DFT results

crystal; space group; case; method; result
LaRhP; I41md; -2.4% uniaxial strain along [110], other dimensions held; DFT (r2SCAN); "density of states within about 0.2 eV of the Fermi energy 0.503 states/eV per atom; energy relative to the unstrained structure 6.687 meV atom⁻¹; σ_uniaxial (tensile > 0) -4.529 GPa"
Sc3AlSi2; Immm; +2.25% shear strain between [100] and [010]; DFT (PBEsol); "density of states within about 0.2 eV of the Fermi energy 0.588 states/eV per atom; energy relative to the unstrained structure 3.105 meV atom⁻¹; σ_shear 2.413 GPa"
B11 TiAu; -; +2.4% uniaxial strain along [001], other dimensions held; DFT (PBEsol); "density of states within about 0.2 eV of the Fermi energy 0.532 states/eV per atom; Fermi velocity averaged over the Fermi surface 4.233 10⁵ m/s; energy relative to the unstrained structure 6.410 meV atom⁻¹; σ_uniaxial (tensile > 0) 4.962 GPa"
MgNi2Zn3; P6/mmm; -; DFT (PBEsol); "density of states within about 0.2 eV of the Fermi energy 0.425 states/eV per atom; G_H 55.45 GPa; Hill Young's modulus E_H 143.3 GPa; single-crystal elastic constant C11 170.4 GPa; single-crystal elastic constant C12 75.40 GPa; single-crystal elastic constant C13 78.01 GPa"